[r2SCAN ΔSCF on r2SCAN+rVV10 geometries] fluorinated monoclinic HfO2(-111), with 18.3 F per nm², F atom (bonded to B; one of 2 alike) of intact adsorbed BF3, coverage 0.76 per nm² (remark: its lab check passed, but had no case like this; the surface is metastable, as it has a lower form; a bond of the surface opens): binding energy Eb of the fluorine 1s level with respect to the vacuum level of the surface without adsorbates (calibrated to one measured line) = 692.76 eV